| Compound | Case | Theory | Remark | Arrhenius activation energy of the reaction from the adsorbed state (400 °C) [eV] | Log10 of the rate constant of the reaction from the adsorbed state in s⁻¹ (400 °C) | Log10 of the reverse rate constant in s⁻¹ (400 °C) | Log10 of the forward rate per site in s⁻¹, ignoring the reverse reaction (400 °C) |
|---|---|---|---|---|---|---|---|
| dried amorphous SiO2, with strained, exposed Si and 1.4 free OH per nm² | reaction MoO2Cl2 → MoO2Cl2* (in which the surface's O-Si bond parts) at a full inhibitor layer of aniline (bound by aniline → C6H6N* + H*; 1.4 per nm²), 1.45 nm² cell, gas at 10 Pa | transition-state theory on rev-vdW-DF2//r²SCAN+rVV10 | not checked against measurements; one patch of a glass that a learned potential made; the slab has a lower form; with estimated vibrations | 0.71 | 7.9 | 5.0 | -2.5 |